Computed values

- gaseous GaH3(PMe3), name: trihydrido(trimethylphosphine)gallium: PBE0-D3(BJ)//ωB97X-D3(BJ) (remark: not checked against measurements; the ion is at best metastable) anion vertical detachment energy (the anion is in loosely held pieces) 1.21 eV
- gaseous GeH2MeCl, name: chloro(methyl)germane: B2GP-PLYP-D3(BJ)//ωB97X-D3(BJ) (remark: not checked against measurements; the ion is at best metastable) anion vertical detachment energy 2.04 eV
- gaseous CHF2Br, name: bromodifluoromethane: CCSD(T)//ωB97X-D3(BJ) (remark: not checked against measurements; not a one-electron transition, so may not be a spectrum's first strong band) anion vertical detachment energy (the anion is in loosely held pieces) 3.80 eV
- gaseous IrI(CO), name: carbonyliodoiridium: r2SCAN-D4//ωB97X-D3(BJ) (remark: not checked against measurements; probably a little low, as the bonds to iodine come out too short) anion vertical detachment energy 3.38 eV
- gaseous Si2F6, name: hexafluorodisilane: ωB97M-V//ωB97X-D3(BJ) (remark: not checked against measurements) anion vertical detachment energy 2.27 eV
- gaseous AlCl(NH3), name: amminechloroaluminium: B2GP-PLYP-D3(BJ)//ωB97X-D3(BJ) (remark: not checked against measurements; the ion is at best metastable) anion vertical detachment energy (the anion is in loosely held pieces) 0.36 eV
- gaseous SiF4(thf), name: tetrafluoro(tetrahydrofuran)silicon: PBE0-D3(BJ)//ωB97X-D3(BJ) (remark: not checked against measurements; the ion is at best metastable) anion vertical detachment energy (the anion is in loosely held pieces) 2.73 eV
- gaseous CoCp(CO)(NH3), name: ammine(carbonyl)(cyclopentadienyl)cobalt: B2GP-PLYP-D3(BJ)//ωB97X-D3(BJ) (remark: not checked against measurements; spin-contaminated) anion vertical detachment energy (the anion is in loosely held pieces) 1.10 eV